Computed values

MgBe₂N₂(101̄1) [P3̄m1] deposited on Ba₃In₂O₆(001) [I4/mmm] / r²SCAN+rVV10 / work of separation: 1.02 J/m² / shortest distance across the interface: 1.64 Å / interface dipole barrier: 1.59 eV
P21/c XeF4(100) on P-3m1 TiS2(0001) / r²SCAN+rVV10 with HSE06 band edges / valence-band edge of XeF₄ above that of TiS₂: -3.42 eV / conduction-band edge of XeF₄ above that of TiS₂: 0.61 eV
Rb₂HgO₂(001) [I4/mmm] deposited on CuPN₂(101) [I4̄2d] / r²SCAN+rVV10 / work of separation: 0.86 J/m² / shortest distance across the interface: 1.87 Å / interface dipole barrier: -3.13 eV
Ta(110) [Im3̄m] deposited on LiTaO₃(112̄0) [R3c] / r²SCAN+rVV10 (remark: this method failed a lab check: work of separation) / work of separation: 2.72 J/m²